According to PBE, a Hg-for-In substitution (next to 4 Sb) in In2Ga4PSb5 (Pm, no. 6) (1 in 4) has an energy of substitution of 0.59 eV.

At the PBE level, a S-for-Se substitution in Zr2As3Se (P4mm, no. 99) (1 in 4) (remark: doubtful: it includes the strain energy of another functional's geometry) shows an energy of substitution of -0.18 eV.

According to LDA, Cl substituting for Se in 1T-HfSe2 (P-3m1) (1 in 18) (remark: doubtful: it includes the strain energy of another functional's geometry) has an energy of substitution of -0.91 eV.

At the PBEsol level, Sb substituting for Se (site 1 of 2) in LiGaSe2 (Pna21) (1 in 16) shows an energy of substitution of 2.35 eV.

According to PBE, Sc substituting for Zr (site 2 of 3) in HfZr3CN3 (R3m) (1 in 12) has an energy of substitution of -0.10 eV.

At the LDA level, B substituting for Ge (site 1 of 3) in Ge3Si3N8 (Cc) (1 in 6) (remark: doubtful: it includes the strain energy of another functional's geometry) shows an energy of substitution of 0.58 eV.

According to PBEsol, Li substituting for Cu in GeCu2O4 (Fddd) (1 in 8) (remark: doubtful) has an energy of substitution of -2.74 eV.

According to PET-MAD-S 1.6 (machine-learned potential), Pb substituting for In in InGaSbAs (R3m) (1 in 7) has an energy of substitution of 0.90 eV.

According to PBEsol, a Ba-for-K substitution in cubic perovskite potassium nickel trifluoride (1 in 6) has an energy of substitution of -2.18 eV.

At the PBE level, a Ti-for-Al substitution (next to 4 P) in Al2PAs (P-4m2, no. 115) (1 in 16) shows an energy of substitution of 0.91 eV.

According to LDA, P substituting for Si (site 2 of 9) in GeSi3 (Pm) (1 in 18) (remark: doubtful: it includes the strain energy of another functional's geometry) has an energy of substitution of 0.17 eV.

According to PBE, Ga substituting for Si (site 1 of 3) in W3MoSi8 (C2/m) (1 in 24) has an energy of substitution of 0.58 eV.